formula & space group & method & E$_{rel}$ (chalcopyrite) [meV atom⁻¹] \\
\hline
α-silver gallate & R-3m & DFT (r2SCAN) & 88 \\
ScNbN2 & R-3m & DFT (r2SCAN) & 365 \\